Computed values

Within GGA-PBE, rhombohedral Ag1 Co2 Cu2 (No. 166) is found to have a V/N of 12.8 A^3/atom. Within GGA-PBE, cubic Bi2 Pt3 Se2 (No. 199) is found to have a V/N of 23.2 A^3/atom.